DFT results

Q: What does r2SCAN with HSE06 band edges give for Sn on Bi's site in Bi2P4O13 in C2/c (in the growth that favours it most) (remark: further charges may be stable)?
A: The formation energy for E_F in the middle of the band gap is 1.09 eV.

Task: estimate the DFT-r2SCAN result for a random alloy of Co2Fe0.75Zr0.25Al in Fm-3m.
Answer: alloy mixing energy E_mix 45.1 meV per atom, interaction parameter Ω 0.961 eV per shared site, net spin magnetic moment per atom 1.00 μ_B/atom, ρ 7.27 g/cc and (V − V_Vegard)/V_Vegard 0.0 %

Task: estimate the DFT-r2SCAN result for the (100) ordered In0.5Al0.5N surface in No. 33 (InN-terminated, with Al beneath).
Answer: out-of-plane displacement of outer indium atoms (positive away from the slab centre) -0.14 Å and out-of-plane displacement of outer nitrogen atoms (positive away from the slab centre) -0.07 Å

Task: estimate the r2SCAN+rVV10 result for Ni2MnS6 in No. 12.
Answer: E_exf per unit area 20.0 meV Å⁻², E_exf 63 meV per atom, single-layer ionisation potential 5.93 eV and electron affinity of the monolayer 5.52 eV

Task: estimate the DFT-HSE06 result for a defect pair of a germanium vacancy defect and boron replacing silicon in zinc-blende Si0.5Ge0.5 (ordered alloy) (remark: B_Si–v_Ge(0) can rearrange into a lower defect; B_Si(-1) can rearrange into a lower defect; v_Ge(0) can rearrange into a lower defect).
Answer: binding energy ((B_Si-Vac_Ge) (q = 0) from B_Si (q = -1) + Vac_Ge (q = 0) + h⁺, energy cost of separating the pair) 0.61 eV

Task: estimate the DFT-r2SCAN result for a neutral scandium vacancy defect in thortveitite-type scandium disilicate (Sc-rich).
Answer: defect formation enthalpy ΔH_f 15.26 eV

Task: estimate the DFT-r2SCAN result for the (10-2) InNb3O9 surface in No. 4 (terminated by 2 O, with 2 O and O beneath, from the bulk band edges).
Answer: electron affinity χ 4.69 eV

Task: estimate the DFT-r2SCAN result for the (001) surface of ScTi2Cu4 in I4/mmm (ending in Sc over Cu).
Answer: work function φ 3.54 eV